DFT results

Nb2O6Yb (P4/mmm) by MACE-MPA-0 (machine-learned potential) -> lowest zone-center optical phonon frequency (negative if imaginary) -145.5 cm-1